orthorhombic Be$_2$Mg$_2$S$_3$Te (space group Pmmm) | HSE06 (remark: doubtful: it includes the strain energy of another functional's geometry) | E$_{form}$ -0.75 eV/atom